Simulation summary

compound  space group  case  method  remark  result
Fe4 Ti1 Zn1  No. 216  -  PBEsol  doubtful  atomic volume 11.9 Å^3/atom
Cd3 S2 Te2 Zn1  No. 160  -  HSE06  -  calculated band gap 0.96 eV
Be1 Cu2 Pb1 Se4  No. 40  -  PBEsol  -  atomic volume 22.1 Å^3/atom
C<sub>5</sub>H<sub>5</sub>BO<sub>4</sub>  No. 14  biaxially strained by +1.2% in the (001) plane  r2SCAN+D3(BJ)-ATM  -  CBM effective mass 5.73 m_e
Ge1 Li1 Lu1 Ni1  No. 216  at the lattice parameters of LiLuNiSi  LAK  -  m<sub>h</sub>* (harmonic average over directions) 0.273 m_e; maximum site-projected spin moment 0.000 μ_B
Ca2Au4GaGe3  P-4m2  at 2 GPa  AM05  -  atomic volume 19.7 Å^3/atom
C40 VSi<sub>2</sub>  No. 180  [0001] axis strained uniaxially by -2%  r2SCAN  -  average DOS within approximately ±0.2 eV of the Fermi level 0.504 states/eV per atom; E<sub>strain</sub> 7.477 meV per atom; σ (uniaxial, tension positive) -9.841 GPa
Ca3 Ni1 O6 Ti1  No. 167  -  PBEsol+DMFT  -  largest paramagnetic-state d-shell local moment at long times 1.884 μ_B; largest instantaneous d-shell moment m<sub>inst</sub> 1.924 μ_B
Al2 Fe9 Ga1  No. 15  -  HSEsol  doubtful: it includes the strain energy of another functional's geometry  total energy with respect to the Immm-ordered phase -0.808 meV per atom
Mg2Hg2ZnTe5  I-4m2  +2% biaxial strain in the (001) plane  SevenNet-l3i5 (machine-learned potential)  -  atomic volume 35.0 Å^3/atom
As2 Cu1 O6  No. 2  -  PBEsol+SOC  -  maximum site-projected spin moment 0.576 μ_B; maximum absolute site-resolved orbital moment m<sub>orb</sub> 0.042 μ_B
Co4 Ge1 Mn3  No. 63  -  BEEF-vdW  doubtful: it includes the strain energy of another functional's geometry  total energy with respect to the I4/mmm-ordered phase 2.683 meV per atom
Co2 Ge1 Pd1 Si2  No. 123  under an applied pressure of 3 GPa  PBEsol  -  average DOS within approximately ±0.2 eV of the Fermi level 0.654 states/eV per atom; spin polarization near E<sub>F</sub> -35.32 %; maximum site-projected spin moment 0.486 μ_B
Ca1 O3 Sb1  No. 12  at the lattice parameters of BaSbO<sub>3</sub>  PBEsol  -  Voigt–Reuss–Hill shear modulus 37.93 GPa; polycrystalline Young's modulus (Hill) 98.02 GPa; polycrystalline Poisson's ratio ν (Hill average) 0.292; polycrystalline longitudinal elastic wave velocity v<sub>l</sub> 5.284 km/s; shear sound speed (polycrystalline) 2.863 km/s
Co4 N12 P6 S1  No. 217  -  GW (G0W0@r2SCAN)  not the ground state  calculated band gap 3.18 eV
Pb  Im-3m  +1% uniaxial strain along [001]  PET-MAD-S 1.6 (machine-learned potential)  -  E<sub>strain</sub> -0.150 meV per atom; σ (uniaxial, tension positive) -0.131 GPa